Computed values

Within PBE, a freestanding sheet of zirconium diselenide is found to have an electron affinity of 5.12 eV. Within PBEsol, half-Heusler LiAlGe is found to have a DOS within ~0.2 eV of EF of 0.032 states/eV per atom, a polycrystalline shear modulus in the Voigt-Reuss-Hill approximation of 51.03 GPa, a Hill Young's modulus EH of 119.3 GPa, a c11 of 119.9 GPa, a c12 of 30.27 GPa and a c44 of 55.65 GPa. ordered AlP0.5As0.5 (space group P-4m2, #115) was studied in PBE (remark: doubtful), where its electron band mass equals 0.33 m0. Within PBE+SOC, Ca2Pb3Si3 (space group P-4m2, #115) (remark: doubtful: it includes the strain energy of another functional's geometry) is found to have a formation energy from the elements of 0.02 eV/atom. Sn2HfGeP4 (space group Cm, #8) was studied in LDA, where its atomic volume equals 24.6 Å^3/atom. W3Fe2C (space group P4132) was studied in PBE, where its formation energy from the elements equals 0.04 eV/atom. ordered Cd0.4Zn0.6O (space group R3m, #160) ((10-10) biaxial strain, ε = -1.5%) was studied in PBE, where its unit-cell edge length c equals 41.94 Å, its D_calc equals 5.960 g/cm3, its mean nearest-neighbour (NN) spacing equals 2.022 Å, its d_min(O–first shell) equals 1.958 Å, its distance from O to its farthest first-shell neighbor equals 2.216 Å and its ε⊥ (normal to the (10-10) plane) equals 1.807 %. ordered Sc0.75In0.25N (space group P21/m, #11) (uniaxially strained by -0.75% along [100]) was studied in r2SCAN, where its atomic volume equals 11.7 Å^3/atom.